DFT results

When AlLuBr<sub>5</sub>Cl (space group P1, triclinic) is calculated with rVV10, the enthalpy of formation is -1.78 eV/atom.
When Nb3Mo5 (space group P4mm) is calculated with PET-MAD-S 1.6 (machine-learned potential), the lowest optical phonon frequency at Γ (imaginary shown as negative) is 60.60 cm-1.
When AlBAs<sub>2</sub> (space group P-4m2, tetragonal) (+1.5% biaxial strain in (001), no Poisson relaxation) is calculated with r2SCAN (remark: without LO-TO splitting), the ω<sub>max</sub>(Γ) is 612 cm-1.
We ran PBEsol on Mg<sub>2</sub>RaTeS<sub>2</sub> (space group Immm, orthorhombic) and found that its shear modulus (VRH average) is 22.95 GPa, its Hill Young's modulus E<sub>H</sub> is 59.25 GPa, its Poisson's ratio (Hill) is 0.291, its polycrystalline longitudinal elastic wave velocity v<sub>l</sub> is 3.994 km/s and its aggregate shear-wave velocity V<sub>S</sub> is 2.168 km/s.
When ZnCdTe<sub>2</sub> (space group P3m1, trigonal) is calculated with r2SCAN+rVV10, the enthalpy of formation is -0.22 eV/atom.
When AlPt<sub>2</sub>Sc (space group P6<sub>3</sub>/mmc, hexagonal) is calculated with PET-OMat-S (machine-learned potential) (remark: without LO-TO splitting), the ω<sub>max</sub>(Γ) is 315 cm-1.
When ZrSn2S2Se4 (space group P3m1) (-1.2% uniaxial strain along [0001]) is calculated with r2SCAN+D3(BJ), the ⟨ε<sub>⊥</sub>⟩ is 0.101 %.
We ran PET-OMat-S (machine-learned potential) on In2Ga3N5 (space group I-4m2) (at 2 GPa) and found that its lowest optical phonon frequency at Γ (imaginary shown as negative) is 84.67 cm-1.
When Au<sub>2</sub>IrCr (space group P4/mmm, tetragonal) is calculated with r2SCAN, the V/N is 15.7 Å3/atom.
We ran SevenNet-l3i5 (machine-learned potential) on TiZr<sub>2</sub>HfN<sub>4</sub> (space group Pmmm, orthorhombic) and found that its shear modulus (VRH average) is 125.4 GPa, its Hill Young's modulus E<sub>H</sub> is 321.3 GPa, its Poisson's ratio (Hill) is 0.281, its polycrystalline longitudinal elastic wave velocity v<sub>l</sub> is 7.027 km/s, its aggregate shear-wave velocity V<sub>S</sub> is 3.878 km/s and its elastic-constant Debye temperature T<sub>D</sub> is 568.9 K.
We ran HSE06 on In<sub>4</sub>NP<sub>2</sub>Bi (space group P3m1, trigonal) and found that its V/N is 25.5 Å3/atom.
When 2H-ZnS (-1.2% uniaxial strain parallel to [11-20]) is calculated with PBEsol, the calculated minimum vertical band gap is 2.125 eV. Experimentally, unstrained ZnS (2H, P63mc) has a band gap of 3.91 eV (2 K, gap at Gamma).
When Cu<sub>4</sub>Pd (space group I4/m, tetragonal) (+0.75% uniaxial strain parallel to [001]) is calculated with PBEsol, the electronic density of states near the Fermi level (within about 0.2 eV) is 0.325 states/eV per atom, the energy relative to the unstrained structure is 0.181 meV/atom and the tension-positive uniaxial stress is 0.612 GPa.
We ran r2SCAN on Zn<sub>5</sub>S<sub>2</sub>SeTe<sub>2</sub> (space group C2/m, monoclinic) and found that its V/N is 20.1 Å3/atom.
When In2CdTeSSe2 (space group P1) is calculated with PBEsol, the electron band mass is 0.11 m0.
We ran SevenNet-l3i5 (machine-learned potential) on PtScLiSi (space group F-43m, cubic) (+1% equibiaxial strain in (001)) and found that its V/N is 15.1 Å3/atom.
When NiIrSi<sub>2</sub> (space group Pmc2<sub>1</sub>, orthorhombic) is calculated with r2SCAN+SOC, the V/N is 13.1 Å3/atom.
We ran r2SCAN on MgCa<sub>2</sub>TeS<sub>2</sub> (space group C2/c, monoclinic) and found that its average nearest-neighbor distance around S (CN = 6) is 2.857 Å and its average nearest-neighbor distance around Te (CN = 6) is 3.011 Å.
When SrB2C2 (space group I4/mcm) is calculated with PBEsol, the V/N is 11.6 Å3/atom.
We ran PET-MAD-S 1.6 (machine-learned potential) on Mg2HgZnS4 (space group R3m) and found that its B<sub>0</sub> is 60 GPa.
We ran SevenNet-0 (machine-learned potential) on Pb<sub>2</sub>BeMgP<sub>2</sub>As<sub>2</sub> (space group P1, triclinic) and found that its enthalpy of formation is 0.00 eV/atom.
When Ge<sub>2</sub>AlTaO<sub>6</sub> (space group Pmm2, orthorhombic) is calculated with r2SCAN, the enthalpy of formation is -2.24 eV/atom.
When Sr<sub>3</sub>BaNa<sub>4</sub>As<sub>4</sub> (space group P-43m, cubic) is calculated with PBEsol (remark: doubtful), the ε(0) is 10.7.
We ran r2SCAN on EuB<sub>2</sub> (space group I4/mmm, tetragonal) (remark: not the ground state) and found that its enthalpy of formation is 0.68 eV/atom.